Simulation summary

r2SCAN+D4 predicts that LaIBr (R3m) (remark: the crystal is unstable) has an energy to give off solid I of 2.41 eV per I atom.